First-principles data

Task: estimate the AM05 result for the point defect Ge_{Ru} (q = 0) in YbRu2Ge2 (I4/mmm) (25-atom cell).
Answer: mean density of states in a window of roughly ±0.4 eV centred on EF 0.529 states/eV per atom

Q: What does r2SCAN+D3(BJ) give for the point defect Al_{Ga} in InGaSe3 (C2/m) (1 in 6)?
A: The lattice constant a is 13.23 Å, the unit cell dimension b is 3.845 Å, the cell length c is 10.48 Å, the mean dopant-site bond length (CN = 4) is 2.399 Å and the relative change in mean atomic volume is 0.038 %.

Task: estimate the DFT-r2SCAN result for the point defect V_{Bi} (q = 0) (site 1 of 3) in Ba2YAg3Bi4 (P-4m2) (30-atom cell).
Answer: mean outward NN displacement Δr around the defect -0.098 Å and greatest distance moved by any host atom 0.186 Å

Task: estimate the DFT-HSE06 result for Pd3CuIn2 (P4/mmm) (remark: doubtful: it includes the strain energy of another functional's geometry).
Answer: E_f -0.58 eV atom⁻¹

Task: estimate the DSH result for Ga substituting for Si in beta-Sr2SiO4 (P21/c) (1 in 4).
Answer: theoretical energy gap between occupied and unoccupied states 4.597 eV, total magnetization of the cell 1 μB and largest single-site spin moment (m_max) 0.674 μB

Q: What does DFT-r2SCAN give for the point defect O_{S} (next to 2 Cu and 2 Ge) in Cu2GeS3 (Imm2) (1 in 15)?
A: The lattice constant a is 3.715 Å, the unit cell dimension b is 11.13 Å, the cell length c is 5.293 Å, the mean dopant-site bond length (CN = 4) is 2.516 Å and the relative change in mean atomic volume is -0.300 %.

Q: What does mBEEF give for the point defect Zn_{Al} (q = 0) in LaPd4ZnAl2 (R-3m) (32-atom cell, from the pure elements) (remark: doubtful: it includes the strain energy of another functional's geometry)?
A: The defect formation enthalpy ΔHf is 0.98 eV.

Task: estimate the DFT-r2SCAN result for the (100) surface of Rb4GaI5 (I4) (11.2 Å film).
Answer: ionization potential 5.16 eV